Simulation summary

Formula & Space group & Functional & Thermal pressure slope ∂Pth/∂T along a at room temperature [MPa/K] & Temperature derivative of thermal pressure in the b direction at room temperature [MPa/K] & ∂Pc/∂T at constant strain at room temperature [MPa/K] \\
\hline
1T-HfSe2 & P-3m1 & r2SCAN+rVV10 & 1.6 & 1.6 & 0.84 \\